[PET-OMAD-S (machine-learned potential)] Y5PdCu4 [P4/mmm], (110) surface, 7.3 Å film: surface energy γ = 1.0 J/m²
[BEEF-vdW] Sc6Te2Zn [P-62m, hexagonal], (10-10) face, d_slab = 20.0 Å (remark: doubtful: it includes the strain energy of another functional's geometry): surface energy γ = 0.9 J/m²
[DFT (PBEsol)] AlAs4In4P [I-4m2, tetragonal], (1 0 0) face, d_slab = 4.2 Å: surface energy γ = 0.5 J/m²
[DFT (r2SCAN)] KHSe3 [P-1], (001) surface, 6.3 Å film (remark: doubtful: it includes the strain energy of another functional's geometry): surface energy γ = 0.2 J/m²
[DFT (PBEsol)] IrGaGe2 [Cmcm], (110) surface, 7.1 Å film: surface energy γ = 1.4 J/m²
[PET-OMat-S (machine-learned potential)] AuSn [P4/mmm, tetragonal], (1 1 0) face, d_slab = 9.7 Å: surface energy γ = 0.4 J/m²
[r2SCAN+SOC] HfNb2P [Cmcm, orthorhombic], (0 1 0) face, d_slab = 4.9 Å (remark: doubtful: it includes the strain energy of another functional's geometry): surface energy γ = 2.4 J/m²
[hybrid DFT (HSE06)] GaMoTa2 [P4/mmm, tetragonal], (1 1 0) face, d_slab = 9.4 Å (remark: doubtful: it includes the strain energy of another functional's geometry): surface energy γ = 2.3 J/m²